Calculated properties

Calculations on triclinic As8 Cl1 F47 In8 [P1, no. 1] with DFT (r2SCAN) yield a D<sub>calc</sub> of 4.09 g/cm³, a decomposition energy ΔE<sub>d</sub> (compound minus competing phases) of 291 meV atom⁻¹ and an atomization energy per atom of 3.51 eV per atom.

With the study of doping limits (r2SCAN+rVV10, against HSE06's band edges), we obtain for tetragonal O1 Te1 Zr1 [P4/nmm, no. 129] an n-type doping limit below the CBM of -0.41 eV, a VBM-referenced Fermi energy at the hole-doping limit of -0.45 eV and a minimum of the electron and hole doping limits of -0.45 eV.

Calculations on monoclinic Ge2 K2 O5 [Cc, no. 9] with r2SCAN+rVV10 yield a D<sub>calc</sub> of 3.44 g/cm³, a decomposition energy ΔE<sub>d</sub> (compound minus competing phases) of 28 meV atom⁻¹ and an atomization energy per atom of 4.64 eV per atom.

Calculations on tetragonal Ba1 Li2 Se2 [I4/mmm, no. 139] with HSE06 with spin-orbit coupling yield a theoretical bandgap of 2.51 eV.

With r2SCAN+rVV10, we obtain for tetragonal Sb5 Sc8 Sn1 [I-4, no. 82] a heat of formation of -0.99 eV per atom.

With DFT (r2SCAN), we obtain for a (110)-oriented surface of cubic Ta1 Tc2 Ti1 [Fm-3m, no. 225] a ΔE_O* (r2SCAN) of -2.409 eV.

With hybrid DFT (HSE06), we obtain for cubic Ca3 O4 Sr1 [Pm-3m, no. 221] a theoretical smallest direct gap of 5.02 eV, a theoretical E<sub>g</sub>^SOC of 4.98 eV, a D<sub>calc</sub> of 3.83 g/cm³ and a decomposition energy ΔE<sub>d</sub> (compound minus competing phases) of 41 meV atom⁻¹.

With DFT (r2SCAN), we obtain for a (108)-oriented surface of orthorhombic Ag1 As1 O2 [Pbca, no. 61] an E<sub>surf</sub> of 0.14 J/m^2.

Calculations on orthorhombic Ca1 O5 Ti2 [Pmmn, no. 59] with hybrid DFT (HSE06) yield a volume of 13.0 Å³/atom.

With r2SCAN+rVV10, we obtain for orthorhombic Ni1 Si1 Zr1 [Pnma, no. 62] a volume of 14.8 Å³/atom.

Calculations on orthorhombic Ag1 As1 S1 [Pnma, no. 62] with DFT (r2SCAN) yield an electronic contribution to the dielectric constant from r2SCAN of 11.80.

With DFT (r2SCAN), we obtain for monoclinic Nb1 Te8 Ti4 [C2/m, no. 12] a heat of formation of -0.77 eV per atom.

With HSEsol, we obtain for orthorhombic Ge1 O8 Ti3 [Cmmm, no. 65] a theoretical bandgap of 3.16 eV.

With r2SCAN+rVV10, we obtain for orthorhombic S3 Te1 Tl2 [Pnma, no. 62] a heat of formation of -0.29 eV per atom.

With r2SCAN+rVV10, we obtain for orthorhombic Al1 Ca3 Sb3 [Pnma, no. 62] a magnetic moment per atom of 0.00 μB per atom.

Calculations on delta-RbPbI<sub>3</sub> with derived from HSE06, and from the study of self-trapping (r2SCAN+rVV10, with the carrier's self-interaction removed) yield a theoretical band gap minus the self-trapped hole level depth of 2.06 eV.

With DFT (r2SCAN), we obtain for the (110) surface of farringtonite Mg3(PO4)2 [P21/c] an ionization energy of 7.22 eV.

With G0W0 from HSE06, we obtain for hexagonal Mg1 N3 Ta2 [P6<sub>3</sub>/mcm, no. 193] (start: HSE06) a minimum direct G0W0 band gap (HSE06 starting point) of 0.17 eV and a difference between the lowest direct and fundamental band gaps (E<sub>dir</sub> − E<sub>g</sub>) from G₀W₀ on top of HSE06 of 0.00 eV.

Calculations on a (10-11)-oriented surface of hexagonal Al2 Fe3 Ge1 [P6<sub>3</sub>/mmc, no. 194] with r2SCAN+rVV10 yield a work function of 4.22 eV.

Calculations on monoclinic Au3 In1 Rb3 [C2/m, no. 12] with DFT (r2SCAN) yield a magnetic moment per atom of 0.00 μB per atom.

Calculations on a (100)-oriented surface of monoclinic I1 Na1 O6 Pb2 [P2<sub>1</sub>/c, no. 14] with r2SCAN+rVV10 yield a semilocal electron affinity χ = E<sub>vac</sub> − E<sub>C</sub> of 1.54 eV and a semi-local DFT ionization potential (IP) of 5.07 eV.

With DFT (r2SCAN), we obtain for hexagonal Mo1 Nb7 [P-6m2, no. 187] a heat of formation of 0.34 eV per atom.

Calculations on trigonal C2 Hf3 N1 [P-3m1, no. 164] with DFT (PBEsol) yield a magnetic moment per atom of 0.00 μB per atom.

Calculations on orthorhombic Al2 La3 Sn2 [Immm, no. 71] with DFT (PBEsol) yield a volume of 28.1 Å³/atom.